First-principles data

[PBEsol+D3(BJ)] tetragonal BaCs2Cl4 (space group No. 139) (remark: doubtful): hole mass (harmonic mean over directions) = 2.429 m_e
[N12] tetragonal TaCs2SCl5 (space group No. 107) (remark: doubtful): hole mass (harmonic mean over directions) = 2.332 m_e
[rVV10] trigonal Bi2CaO6 (space group No. 162): hole mass (harmonic mean over directions) = 3.585 m_e
[PBEsol] monoclinic Ga2In2S2TeSe (space group No. 6): hole mass (harmonic mean over directions) = 0.562 m_e, shear modulus (Hill average) = 20.76 GPa, Young's modulus (Hill average) = 50.39 GPa, highest zone-centre vibration of the computed cell = 336.1 cm⁻¹, energy of mixing from InGaSSe and InGaSTe in the Pmn21 structure = 6.960 meV/atom, Poisson's ratio (Hill average) = 0.213